{"compound": "reaction Ni(EtCp)2(g) + 2 SiH2Cl2(g) → NiSi2(s) + 2 cyclo[C(CHCH3)CHCHCHCH](g) + H2(g) + 4 HCl(g)", "method": "r2SCAN+rVV10//rev-vdW-DF2", "remark": "this method missed its lab check, putting depositions too far uphill", "reaction energy (electronic) [eV]": 3.96, "reaction free energy at 200 °C with each gas at 1 bar [eV]": 1.10, "reaction free energy at 300 °C with each gas at 1 bar [eV]": 0.58, "reaction free energy at 400 °C with each gas at 1 bar [eV]": 0.06}
{"compound": "the reaction Ti(CH3)2Cp2(g) + Si2H6(g) → TiSi2(s) + 4 CH3CCH(g) + 3 H2(g)", "method": "r2SCAN+rVV10//rev-vdW-DF2", "remark": "this method missed its lab check, putting depositions too far uphill", "reaction energy (electronic) [eV]": 6.34, "reaction free energy at 200 °C with each gas at 1 bar [eV]": 2.39, "reaction free energy at 300 °C with each gas at 1 bar [eV]": 1.64, "reaction free energy at 400 °C with each gas at 1 bar [eV]": 0.90}
{"compound": "reaction Mo(C6H6)2(g) + 4 SiH3Cl(g) → MoSi2(s) + C6H6(g) + 2 SiCl2(g) + 3 C2H2(g) + 6 H2(g)", "method": "r2SCAN+rVV10//rev-vdW-DF2", "remark": "this method missed its lab check, putting depositions too far uphill", "reaction energy (electronic) [eV]": 7.49, "reaction free energy at 200 °C with each gas at 1 bar [eV]": 2.32, "reaction free energy at 300 °C with each gas at 1 bar [eV]": 1.35, "reaction free energy at 400 °C with each gas at 1 bar [eV]": 0.38}
{"compound": "reaction Cu(P(CH3)3)Cp(g) + 17/2 H2O2(g) → Cu(s) + P(CH3)3(g) + CO2(g) + 4 CO(g) + 11 H2O(g)", "method": "rev-vdW-DF2", "remark": "this method missed its lab check, putting depositions too far uphill", "reaction energy (electronic) [eV]": -22.61, "reaction free energy at 200 °C with each gas at 1 bar [eV]": -28.18, "reaction free energy at 300 °C with each gas at 1 bar [eV]": -29.25, "reaction free energy at 400 °C with each gas at 1 bar [eV]": -30.30}
{"compound": "reaction Ni(dmap)2(g) → Ni(s) + Hdmap(g) + CH3N(CH3)CH2C(CH3)O(g)", "system": "Hdmap: 1-dimethylamino-2-propanol, dmap: 1-dimethylamino-2-propoxide", "method": "RPBE//rev-vdW-DF2", "remark": "this method missed its lab check, putting depositions too far uphill", "reaction energy (electronic) [eV]": -0.57, "reaction free energy at 200 °C with each gas at 1 bar [eV]": -1.83, "reaction free energy at 300 °C with each gas at 1 bar [eV]": -2.08, "reaction free energy at 400 °C with each gas at 1 bar [eV]": -2.32}
{"compound": "overall deposition reaction CoH(PF3)4(g) + 4 N2O(g) → Co(s) + 4 POF3(g) + 1/2 H2(g) + 4 N2(g)", "method": "optB88-vdW//rev-vdW-DF2", "remark": "this method missed its lab check, putting depositions too far uphill", "reaction energy (electronic) [eV]": -10.46, "reaction free energy at 200 °C with each gas at 1 bar [eV]": -13.05, "reaction free energy at 300 °C with each gas at 1 bar [eV]": -13.53, "reaction free energy at 400 °C with each gas at 1 bar [eV]": -14.01}
{"compound": "reaction Co(acac)2(g) + 5 SiH2Cl2(g) → CoSi2(s) + 3 SiCl2(g) + 3 C2H2(g) + 4 CO(g) + 7 H2(g) + 4 HCl(g)", "system": "acac: acetylacetonate", "method": "optB88-vdW//rev-vdW-DF2", "remark": "this method missed its lab check, putting depositions too far uphill", "reaction energy (electronic) [eV]": 18.86, "reaction free energy at 200 °C with each gas at 1 bar [eV]": 7.04, "reaction free energy at 300 °C with each gas at 1 bar [eV]": 4.94, "reaction free energy at 400 °C with each gas at 1 bar [eV]": 2.82}
{"compound": "reaction Ru(PhEt)(chd)(g) → Ru(s) + PhEt(g) + chd(g)", "system": "PhEt: ethylbenzene, chd: 1,3-cyclohexadiene", "method": "r2SCAN+rVV10//rev-vdW-DF2", "remark": "this method missed its lab check, putting depositions too far uphill", "reaction energy (electronic) [eV]": -0.70, "reaction free energy at 200 °C with each gas at 1 bar [eV]": -1.64, "reaction free energy at 300 °C with each gas at 1 bar [eV]": -1.83, "reaction free energy at 400 °C with each gas at 1 bar [eV]": -2.02}